According to CCSD(T)//ωB97X-D3(BJ), the electron-induced heterolytic cleavage SeOF3 → SeF3⁺ + O⁻ in the gas phase (remark: not checked against measurements) has a 0 K thermochemical limit for the reaction of 9.95 eV. At the transition-state theory on ωB97M-V//r2SCAN+rVV10 level, the reaction Mo(CO)6 → Mo(CO)5* + CO on amorphous Si3N4 with 4.3×10¹⁴ cm⁻² NH2 and 4.3×10¹⁴ cm⁻² NH (1.16 nm² cell, gas at 10 Pa) (remark: r2SCAN+rVV10 missed its lab check on sticking probabilities; its edge-sharing tetrahedra may be unusually reactive; one patch of a glass that a learned potential made; the slab has a lower form) shows an Arrhenius activation energy for reaction from the adsorbed state (250 °C) of 1.16 eV, a log10[k(250 °C)/s⁻¹] for the adsorbed precursor state reacting of 1.5, a log10 of the rate constant of the reverse reaction in s⁻¹ at 250 °C of 1.7 and a log10 of the reaction probability at 250 °C of -10.6. According to PBEsol + Landauer transport, the fcc Cu(111)/S (7.5 atoms/nm²)/fcc Cu(111) interface (listed from the bottom up, close-packed rows parallel, the two leads twinned) (remark: the same calculation in r2SCAN missed its lab check on sharp joins of pure metals; an idealized interface; a lower structure may exist) has a resistance-area product of 0.839 fΩ m², a mean electron reflection probability of 48.3 % and a Landauer conductance per unit area of 0.5762 ×10¹⁵ S/m². According to scalar-relativistic r2SCAN, an isolated pair of neutral F and Nb atoms (lowest electronic state found, the interaction energy over the bare nuclei's repulsion) (remark: not checked against measurements) has a Coulomb screening function at an internuclear distance of 0.2 Å of 0.266, a Coulomb screening function at an internuclear distance of 0.25 Å of 0.209, a Coulomb screening function at an internuclear distance of 0.3 Å of 0.163, a Coulomb screening function at an internuclear distance of 0.35 Å of 0.130, a Coulomb screening function at an internuclear distance of 0.4 Å of 0.104 and a Coulomb screening function at an internuclear distance of 0.45 Å of 0.0857. According to ωB97M-V/C-PCM//B3LYP-D4, the aqueous cleavage of the Si-O bond of Si(CH(CH3)2)(OH)2-OSiH3 (a cluster model of a low-k film or a silane's monolayer) by F⁻ (3 further explicit waters, etchant at 1 mol/L, associative path) (remark: this method missed its lab check; the change with temperature is unreliable) has a common logarithm of the transition-state theory (TST) rate per bond per second in 1 molar etchant at 80 °C of 1.0. At the r2SCAN with HSE06 band edges level, B on C's site in 3C-SiC [F-43m] (remark: a further charge may be stable; this method missed its lab check) shows a highest stable defect charge state of 0.00 e and a lowest stable charge state q of -1 e. At the r2SCAN on HSE06 geometries level, N on C's site next to a vacancy of C in C [Fd-3m] (charge -1, spin 1, about C3v symmetry, nucleus: C with 4 C at 1.50 to 1.56 Å, 1.5 Å from the atom with the most spin, mean of 6 alike) shows a local spin population from Voronoi analysis of 0.001 electrons. At the ωB97M-V//ωB97X-D3(BJ) level, gaseous CaS (name: calcium monosulfide) shows a proportion of Ca 4s character in the extra electron's orbital in the optimised anion structure of 64 %, a proportion of S 3p character in the extra electron's orbital in the optimised anion structure of 12 %, an added-electron orbital character not attributable to occupied free-atom shells (geometry-optimized anion) of 23 % and an excess-electron orbital RMS radius (optimised anion) of 2.9 Å.